Computed values

compound & system & method & calculated lowest direct band-gap energy E$_{dir}$ [eV] & experiment \\
\hline
NaCl-type SrSe & +2.4% [001] uniaxial strain, lateral dimensions fixed & GW (G0W0@PBE) & 4.133 & unstrained SrSe (NaCl type, Fm-3m): smallest direct gap = 4.47 eV (single crystal, 2 K, direct gap at X point) \\